Simulation summary

crystal	case	method	remark	result
anatase-type TiO2 with Ge occupying 7 of the Ti sites in 8 formula units	disorder modeled by one quasirandom cell (P-42m), optimized at zero stress, ideal anatase cell axes with b ≥ a, monodomain, 0 K, strain held constant	DFT (LDA)	the same calculation in r2SCAN+rVV10 missed its lab check	average static dielectric constant 12.1; static ε_r (E ∥ a) 13.5; static ε_r along b 13.5; static relative permittivity along the c axis 9.39
Pca2₁ ZrO2 with Lu on 6.25% and Ta on 6.25% of the cation sites	zero pressure, one Zr28Lu2Ta2O64 SQS	DFT-PBEsol	-	direction-averaged clamped-strain static permittivity 26.4; κ along the long axis a (static, fixed strain) 22.8; ε_22^S (static) 29.2; static relative permittivity ε_r along the polar c-axis at constant strain 27.2
polar o-phase (Pca21) Hf0.25Zr0.75O2 containing uncompensated O vacancies at a site concentration of 3.12%	zero pressure, one Zr24Hf8O62 SQS	DFT (LDA)	not checked against measurements	direction-averaged clamped-strain static permittivity 23.7; average ion-clamped dielectric constant ε_∞ 5.98; κ along the long axis a (static, fixed strain) 21.2; ε_22^S (static) 25.8; static relative permittivity ε_r along the polar c-axis at constant strain 24.2
vacancy-compensated Al-doped ZrO2 (monoclinic, P21/c) with 6.25% Al on cation sites and 1.56% vacancies on O sites	lattice-matched to the polar phase's (001) plane under -1% biaxial strain, own minimum-energy orientation, cation disorder from a single Zr30Al2O63 SQS	r2SCAN+rVV10	not checked against measurements	direction-averaged clamped-strain static permittivity 18.9; out-of-plane static permittivity at fixed strain, long axis along the film normal and twofold axis in plane 16.2; average ion-clamped dielectric constant ε_∞ 4.79; smallest principal static relative permittivity, strain-clamped 15.8; intermediate principal static κ at fixed strain 19.9; highest principal static relative permittivity at constant strain 21.0
Ca-doped SrTiO3 perovskite (5 Ca replacing Sr per 8 f.u.)	one quasi-random cell, stress-free, space group Pm, pseudocubic axes a ≤ b ≤ c, single domain at 0 K and fixed strain	DFT (LDA)	the same calculation in r2SCAN+rVV10 missed its lab check; the perovskite cell's tilts and polarity may come from its cation order; the cell is polar, so this may be a frozen ferroelectric's response; omits the quantum motion that keeps real SrTiO3 non-polar	average static dielectric constant 180; static ε_r (E ∥ a) 211; static ε_r along b 184; static relative permittivity along the c axis 145
Ce-substituted Hf0.5Zr0.5O2 (monoclinic, P21/c) with a Ce cation fraction of 9.38%	zero pressure, one Zr15Hf14Ce3O64 SQS	r2SCAN+rVV10	-	direction-averaged clamped-strain static permittivity 19.9; smallest principal static relative permittivity, strain-clamped 16.7; intermediate principal static κ at fixed strain 20.6; highest principal static relative permittivity at constant strain 22.4
polar orthorhombic (Pca21) Hf0.5Zr0.5O2 with Y on 12.5% of the cation sites and W on 6.25% of the cation sites	stress-free, one quasi-random Hf13Zr13Y4W2O64 cell	DFT-HSE06	-	direction-averaged clamped-strain static permittivity 24.6; κ along the long axis a (static, fixed strain) 20.0; ε_22^S (static) 27.7; static relative permittivity ε_r along the polar c-axis at constant strain 26.1
t-phase ZrO2 (P42/nmc) with 12.5% Sb (cation-site basis) and 3.12% compensating O vacancies (O-site basis)	zero pressure, one Zr28Sb4O62 SQS	DFT (LDA)	the same calculation in r2SCAN+rVV10 missed its lab check; the tetragonal cell is distorted, and is tetragonal only on average	direction-averaged clamped-strain static permittivity 37.8; smallest principal static relative permittivity, strain-clamped 26.4; intermediate principal static κ at fixed strain 41.6; highest principal static relative permittivity at constant strain 45.4
perovskite-type SrTiO3 in which yttrium replaces 1 of the titanium atoms and fluorine replaces 1 of the oxygen atoms in 8 formula units	most favorable arrangement found, cell and ions relaxed, space group P1, pseudo-cubic axes with a ≤ b ≤ c, monodomain fixed-strain response at 0 K	DFT (LDA)	the same calculation in r2SCAN+rVV10 missed its lab check; the cell is polar, so this may be a frozen ferroelectric's response; omits the quantum motion that keeps real SrTiO3 non-polar	average static dielectric constant 62.8; static ε_r (E ∥ a) 76.8; static ε_r along b 62.1; static relative permittivity along the c axis 49.4
perovskite-type SrTiO3/BaZrO3 superlattice with (110) interfaces	2 and 2 cation planes in turn, stress-free, space group P2, pseudocubic axes a ≤ b, single domain at 0 K and fixed strain	DFT (LDA)	the same calculation in r2SCAN+rVV10 missed its lab check; the cell is polar, so this may be a frozen ferroelectric's response; omits the quantum motion that keeps real SrTiO3 non-polar	average static dielectric constant 69.7; out-of-plane static dielectric constant 56.8; static ε_r (E ∥ a) 85.5; static ε_r along b 89.6; static relative permittivity along the c axis 33.9
Pca2₁ ZrO2 with 12.5% Y on cation sites and 6.25% F on anion sites	zero pressure, one Zr28Y4O60F4 SQS	DFT-HSE06	-	direction-averaged clamped-strain static permittivity 23.7; κ along the long axis a (static, fixed strain) 20.5; ε_22^S (static) 24.7; static relative permittivity ε_r along the polar c-axis at constant strain 25.9
anatase TiO2:Er,F (1 Er replacing Ti, 1 F replacing O, 8-formula-unit cell)	lowest-energy ordering found, stress-free Cm structure, ideal anatase setting with a ≤ b, clamped single-domain response at 0 K	DFT-PBEsol	the same calculation in r2SCAN+rVV10 missed its lab check; a very soft mode makes the permittivity uncertain along one axis; functionals disagree over twofold along one direction; functionals disagree on whether it's polar; the cell is polar, so this may be a frozen ferroelectric's response	average static dielectric constant 133; static ε_r (E ∥ a) 48.3; static ε_r along b 325; static relative permittivity along the c axis 24.4
tetragonal (P42/nmc) ZrO2 doped with 12.5 at.% Ge (cation basis)	zero pressure, one Zr28Ge4O64 SQS	r2SCAN+rVV10	this method missed its lab check; the tetragonal cell is distorted, and is tetragonal only on average	direction-averaged clamped-strain static permittivity 35.7; smallest principal static relative permittivity, strain-clamped 18.8; intermediate principal static κ at fixed strain 41.2; highest principal static relative permittivity at constant strain 47.2
Pca2₁ HfO2 with Gd on 12.5% and Nb on 12.5% of the cation sites	zero pressure, one Hf24Gd4Nb4O64 SQS	DFT-PBEsol	-	direction-averaged clamped-strain static permittivity 25.7; κ along the long axis a (static, fixed strain) 22.4; ε_22^S (static) 28.6; static relative permittivity ε_r along the polar c-axis at constant strain 26.1
t-phase HfO2 (P42/nmc) with 6.25% Nd (cation-site basis) and 1.56% compensating O vacancies (O-site basis)	lattice-matched to the polar phase's (001) plane under -2% biaxial strain, own minimum-energy orientation, cation disorder from a single Hf30Nd2O63 SQS	DFT-r2SCAN	the same calculation in r2SCAN+rVV10 missed its lab check; the tetragonal cell is distorted, and is tetragonal only on average	direction-averaged clamped-strain static permittivity 35.5; static ε_zz at fixed strain, z along the film normal and the fourfold axis normal to z 39.0; smallest principal static relative permittivity, strain-clamped 23.0; intermediate principal static κ at fixed strain 37.4; highest principal static relative permittivity at constant strain 46.0
polar o-HfO2 with 6.25% of the cations replaced by Gd and 1.56% of the O sites left vacant as compensation	(111) epitaxial film, -2% biaxial strain, alloy modeled by one Hf30Gd2O63 SQS	DFT-r2SCAN	not checked against measurements	direction-averaged clamped-strain static permittivity 20.9; κ along the surface normal of the film (static, fixed strain) 22.2; average ion-clamped dielectric constant ε_∞ 4.67; κ along the long axis a (static, fixed strain) 18.5; ε_22^S (static) 22.1; static relative permittivity ε_r along the polar c-axis at constant strain 22.1